Simulation summary

C6H12O8·H2O (P-1) was studied in r2SCAN+rVV10, where its density ρ equals 1.82 g cm⁻³, its ΔE vs. competing phases equals 174 meV per atom and its E_coh equals 4.35 eV per atom.
Th5Pb3 (P63/mcm) was studied in r²SCAN, where its density ρ equals 11.49 g cm⁻³, its ΔE vs. competing phases equals 30 meV per atom, its E_coh equals 5.16 eV per atom and its density of states at the Fermi level equals 0.63 per eV per atom.
CuNb6Pt (Pm-3) was studied in r²SCAN, where its density ρ equals 9.98 g cm⁻³, its ΔE vs. competing phases equals 41 meV per atom, its E_coh equals 6.23 eV per atom and its density of states at the Fermi level equals 1.19 per eV per atom.
GaSiSe (R-3m) was studied in r2SCAN+D4, where its density ρ equals 4.21 g cm⁻³ and its ΔE vs. competing phases equals 3 meV per atom.
IrMg2Sn (F-43m) was studied in r²SCAN, where its density ρ equals 8.62 g cm⁻³, its ΔE vs. competing phases equals 196 meV per atom, its E_coh equals 3.71 eV per atom and its density of states at the Fermi level equals 0.32 per eV per atom.
Within r2SCAN+rVV10, Ag16Hg8MnSe32Sn7 (Cm) is found to have a density ρ of 6.40 g cm⁻³, a ΔE vs. competing phases of 29 meV per atom, an E_coh of 2.93 eV per atom and a density of states at the Fermi level of 0.12 per eV per atom.
AsBaCdF (P4/nmm) was studied in r2SCAN+rVV10, where its density ρ equals 6.21 g cm⁻³, its ΔE vs. competing phases equals -31 meV per atom and its E_coh equals 3.99 eV per atom.
GeHInSr (P3m1) was studied in r²SCAN, where its density ρ equals 5.22 g cm⁻³, its ΔE vs. competing phases equals 3 meV per atom and its E_coh equals 3.10 eV per atom.
Co4Ni12Si31 (R3m) (no spin) was studied in r²SCAN, where its density ρ equals 4.94 g cm⁻³, its E_coh equals 5.05 eV per atom and its density of states at the Fermi level equals 0.183 per eV per atom.
Within r²SCAN, Co7Er3Mn2 (R-3m) is found to have a density ρ of 9.60 g cm⁻³, a ΔE vs. competing phases of 10 meV per atom and a density of states at the Fermi level of 0.61 per eV per atom.
Er3Ge3Pd (C2/m) was studied in r²SCAN, where its density ρ equals 9.49 g cm⁻³, its ΔE vs. competing phases equals 1 meV per atom and its density of states at the Fermi level equals 0.39 per eV per atom.
Pr2Zn2I (P-6m2) was studied in r2SCAN+rVV10, where its density ρ equals 6.59 g cm⁻³, its ΔE vs. competing phases equals -31 meV per atom and its density of states at the Fermi level equals 0.60 per eV per atom.
HfMn2 (P6_3/mmc) was studied in r²SCAN, where its density ρ equals 10.08 g cm⁻³, its ΔE vs. competing phases equals -76 meV per atom, its E_coh equals 4.46 eV per atom and its density of states at the Fermi level equals 0.49 per eV per atom.
Within r2SCAN+rVV10, GeHfV (P4/nmm) is found to have a density ρ of 10.25 g cm⁻³, a ΔE vs. competing phases of -77 meV per atom, an E_coh of 5.95 eV per atom and a density of states at the Fermi level of 0.39 per eV per atom.
Within r²SCAN, SiV2 (Pnma) (nonmagnetic calculation) is found to have a density ρ of 5.47 g cm⁻³, an E_coh of 5.21 eV per atom and a density of states at the Fermi level of 0.44 per eV per atom. When SiV2 (phase not stated) is measured, the density is 5.48 g/cm³ (288 to 298 K).
EuOI (P4/nmm) was studied in r2SCAN+rVV10, where its density ρ equals 6.67 g cm⁻³, its ΔE vs. competing phases equals -83 meV per atom, its E_coh equals 4.77 eV per atom and its density of states at the Fermi level equals 0.68 per eV per atom.
Sr3(BO3)As (P63/mmc) was studied in r2SCAN+rVV10, where its density ρ equals 4.25 g cm⁻³, its ΔE vs. competing phases equals -49 meV per atom and its E_coh equals 5.61 eV per atom.
Within r²SCAN, Ba4Mn3O12Ti (R-3m) is found to have a density ρ of 6.18 g cm⁻³, a ΔE vs. competing phases of -4 meV per atom and an E_coh of 5.66 eV per atom.
Zr5BSb3 (P63/mcm) was studied in r²SCAN, where its density ρ equals 7.64 g cm⁻³, its ΔE vs. competing phases equals -13 meV per atom, its E_coh equals 5.59 eV per atom and its density of states at the Fermi level equals 0.31 per eV per atom.
N5OZr6 (C2/m) was studied in r2SCANh, where its density ρ equals 7.30 g cm⁻³ and its ΔE vs. competing phases equals 71 meV per atom.
Fe4Rh3 (C2/m) was studied in r²SCAN, where its density ρ equals 9.60 g cm⁻³, its ΔE vs. competing phases equals 103 meV per atom, its E_coh equals 5.12 eV per atom and its density of states at the Fermi level equals 0.59 per eV per atom.
CaIn5O8 (P4_332) was studied in r²SCAN, where its density ρ equals 6.26 g cm⁻³, its ΔE vs. competing phases equals 70 meV per atom, its E_coh equals 4.57 eV per atom and its density of states at the Fermi level equals 0.07 per eV per atom.
MnSi2 (P4/mmm) (nonmagnetic calculation) was studied in r²SCAN, where its density ρ equals 4.82 g cm⁻³, its E_coh equals 4.35 eV per atom and its density of states at the Fermi level equals 0.895 per eV per atom. As measured, MnSi2 (phase not stated) has a density of 5.24 g/cm³ (286 K).
fcc Th was studied in r2SCAN+D4, where its density ρ equals 12.21 g cm⁻³ and its density of states at the Fermi level equals 1.134 per eV per atom. Measurements on Th (Fm-3m) find a density of 11.724 g/cm³ (α, fcc, 298 K, X-ray diffraction).
Within r²SCAN, N2Si6Ta9Zr (Amm2) (nonmagnetic calculation) is found to have a density ρ of 12.18 g cm⁻³, an E_coh of 7.19 eV per atom and a density of states at the Fermi level of 0.376 per eV per atom.
Within r²SCAN, garnet-type Li3Nd3O12W2 is found to have a density ρ of 6.91 g cm⁻³ and a ΔE vs. competing phases of -19 meV per atom.
Ge8Ni7Rh (P-1) was studied in r²SCAN, where its density ρ equals 8.38 g cm⁻³, its ΔE vs. competing phases equals 0 meV per atom, its E_coh equals 4.62 eV per atom and its density of states at the Fermi level equals 0.28 per eV per atom.
AgN40Si29 (P1) was studied in r²SCAN, where its density ρ equals 3.34 g cm⁻³, its ΔE vs. competing phases equals 108 meV per atom and its E_coh equals 5.84 eV per atom.
Within r²SCAN, BNi4Si (Pnma) is found to have a density ρ of 7.82 g cm⁻³, a ΔE vs. competing phases of 24 meV per atom, an E_coh of 5.29 eV per atom and a density of states at the Fermi level of 0.49 per eV per atom.
Within r²SCAN, MgInF5 (C2/c) is found to have a density ρ of 3.90 g cm⁻³, a ΔE vs. competing phases of 134 meV per atom and an E_coh of 4.33 eV per atom.
Within PBEsol, Pr2Ni3Ga (R-3m) is found to have a density ρ of 8.66 g cm⁻³, a ΔE vs. competing phases of 85 meV per atom and a density of states at the Fermi level of 0.93 per eV per atom.
Within r²SCAN, B2CdO6Ti (R-3) is found to have a density ρ of 4.57 g cm⁻³, a ΔE vs. competing phases of -3 meV per atom and an E_coh of 6.10 eV per atom.